(010)-oriented monoclinic HfO2 between (110)-oriented tungsten electrodes with an additional 5.6 oxygen atoms per square nanometre, interstitial H (3.3 Å into the electrode from the electrode's outer plane; nearest its centre are H at 0.0 Å, W at 1.8 Å and W at 1.8 Å) in a stack by PBEsol on r2SCAN geometries (remark: atoms' shifts narrowly missed their lab check; one small model of the interface) → initial-state W 4f binding-energy shift caused by the defect (mean over 3 atoms 1.8 Å from the defect's centre) 0.10 eV, initial-state W 4f binding-energy shift caused by the defect (one atom 1.9 Å from the defect's centre) 0.11 eV, initial-state W 4f binding-energy shift caused by the defect (mean over 2 atoms 2.8 Å from the defect's centre) 0.05 eV, initial-state W 4f binding-energy shift caused by the defect (mean over 2 atoms 2.9 Å from the defect's centre) 0.05 eV, initial-state W 4f binding-energy shift caused by the defect (mean over 4 atoms 3.6 Å from the defect's centre) 0.02 eV, initial-state W 4f binding-energy shift caused by the defect (mean over 4 atoms 3.7 Å from the defect's centre) 0.02 eV